Computed values

RPBE ΔSCF on r²SCAN+rVV10 geometries gives a surface Cu atom (bonded to 8 Cu, and to Cl of the adsorbate; 0.1 Å above the adsorbate-free surface's top heavy atom; one of 2 alike) beside intact adsorbed BCl3 on clean Cu(100) surface (adsorbate coverage of 0.99 per nm²) (remark: its lab check passed, but had no case like this) a Cu 2p3/2 binding energy (referenced to the Fermi level, calibrated to one measured line) of 932.51 eV and a ΔBE(Cu 2p3/2) vs. the substrate peak of -0.30 eV.